First-principles data

r2SCAN meta-GGA gives Hf8MoV in P2/m, no. 10 (1 + 1 superlattice) a mean atomic volume of 20.8 Å3/atom.

RPA@r2SCAN predicts that CMoV in P3m1, no. 156 (3 + 3 superlattice) has a formation enthalpy of -0.30 eV per atom.

r2SCAN meta-GGA gives CoGeSi in P4/mbm, no. 127 (1 + 1 superlattice) a formation enthalpy of -0.06 eV per atom.

GGA-PBEsol gives Mn3OTi3 in P31m, no. 157 (1 + 1 superlattice) a formation enthalpy of -0.48 eV per atom.

r2SCAN meta-GGA gives Ag2Au8NbTa in P4/mmm, no. 123 (1 + 1 superlattice) (remark: doubtful: differences from other cells or methods may come from unequal k-meshes, smearings or other settings) a mean nearest-neighbour distance of 2.885 Å, a lattice parameter a of 2.916 Å, a unit-cell edge length c of 24.65 Å, an average distance from Nb to its 12 nearest neighbors of 2.888 Å and an average distance from Ta to its 12 nearest neighbors of 2.881 Å.

MS-B86bl gives CoIrNb2Si2 in P-4m2, no. 115 (1 + 1 superlattice) a mean atomic volume of 15.9 Å3/atom.

SevenNet-0 (machine-learned potential) gives GeLiLuPd in F-43m, no. 216 a polycrystalline longitudinal sound velocity of 3.405 km/s, a polycrystalline transverse sound velocity of 1.141 km/s and a Debye temperature from elastic wave velocities of 151.2 K.

SOGGA gives Ge2AsP in Aem2 (4 + 4 superlattice) a DOS near EF (about ±0.4 eV) of 0.254 states/eV per atom.

RPA@r2SCAN predicts that anti-CdI2-type OTi2 has a formation enthalpy of -1.93 eV per atom.

TM predicts that Al4AsAu3Ba2 in P-4m2, no. 115 has a calculated E_gap of 0.00 eV.

GGA-PBEsol gives Br2Cs2F4Hf in C2/m, no. 12 a formation enthalpy of -2.89 eV per atom.

MVS predicts that GaMnSm in P4/nmm, no. 129 has a net spin moment of 3.24 μB per atom.

rVV10 gives a 2D sheet of SeTe2 (two layers, parallel, Te over Te) (remark: doubtful: a label or description may not fit the structure that was computed) an ionization potential (IP) of 5.92 eV.

GGA-PBEsol predicts that TiIr in P4/mmm has a calculated E_gap of 0.00 eV. Experiment gives TiIr (phase not stated) a band gap of 0 eV (a metal, no gap).

SevenNet-0 (machine-learned potential) gives GaPd2SiSr in P4/nmm, no. 129 a mean atomic volume of 19.5 Å3/atom.

GGA-PBEsol gives Al2CLu6O in P4/mmm, no. 123 (1 + 1 superlattice) a formation enthalpy of -0.93 eV per atom.

mBEEF gives TiPt4 in R-3m a DOS near EF (about ±0.4 eV) of 1.014 states/eV per atom.

r2SCAN+D3(BJ) predicts that HfS4Ti in P-3m1, no. 164 (4 + 4 superlattice) has a calculated density of 4.731 g cm⁻³, a mean nearest-neighbour distance of 2.482 Å, a lattice parameter a of 3.530 Å, a unit-cell edge length c of 46.14 Å, an average distance from Hf to its 6 nearest neighbors of 2.518 Å and an average distance from Ti to its 6 nearest neighbors of 2.446 Å.

PET-OMat-S (machine-learned potential) predicts that CaCe3S4 in Cmmm, no. 65 has a bulk elastic modulus of 67 GPa.

MS-PBEl predicts that Ga2NiRuSc2 in Pmma, no. 51 (1 + 1 superlattice) (remark: doubtful: it includes the strain energy of another functional's geometry) has a formation enthalpy of -0.63 eV per atom.

GGA-PBEsol gives LaLuO8V2 in I-4m2, no. 119 (1 + 1 superlattice) a calculated E_gap of 2.91 eV.

GGA-PBEsol gives Fe2SeSi in Cmcm, no. 63 a mean atomic volume of 13.1 Å3/atom.

MS2 gives Ir4SiSnZr2 in Amm2, no. 38 (1 + 1 superlattice) (remark: doubtful: it includes the strain energy of another functional's geometry) a formation enthalpy of -0.63 eV per atom.

r2SCAN meta-GGA predicts that LuSe2 in P4/nmm, no. 129 has a formation enthalpy of -1.64 eV per atom.